Computed values

ordered In0.6Ga0.4N in I-4m2, substitutional Cd impurity at the In site (site 2 of 2), 1 in 15 / hybrid DFT (HSE06) (remark: doubtful: a missing or small moment may come from starting with too little spin, or none) / calculated widest gap near the Fermi level 0.935 eV / calculated gap between filled and empty levels 0.000 eV
MgLaNiAl, (110) film, about 8 Å thick (on the ordered crystal's own axes), with Tl for the outermost Al / WC / work function 3.65 eV
Zn7Ga3 in P-1, neutral Zn-site vacancy (site 2 of 4), 30-atom cell / hybrid DFT (HSE06) (remark: doubtful) / density of states within about 0.4 eV of the Fermi level 0.215 states/eV per atom
Nb5B2P in Fmmm, substitutional Bi impurity at the P site, 1 in 4 / DFT (PBEsol) / density of states within about 0.4 eV of the Fermi level 0.316 states/eV per atom
2H-CuAlO2, substitutional Pb impurity at the Al site, 12.5% Pb / DFT (PBEsol) (remark: doubtful) / calculated widest gap near the Fermi level 0.368 eV
HfRhSi in Pnma, (001) surface, 11.1 Å film / DFT (r2SCAN) / surface energy 2.61 J/m²
Ba3RuN3 in P63/m, neutral N interstitial, 28-atom cell, from the pure elements / SOGGA (remark: doubtful: it includes the strain energy of another functional's geometry) / formation energy -0.18 eV
Ta3Ir5 in Cmmm, neutral Ta-site vacancy (next to 8 Ir and 4 Ta), 32-atom cell / BEEF-vdW / density of states within about 0.4 eV of the Fermi level 0.661 states/eV per atom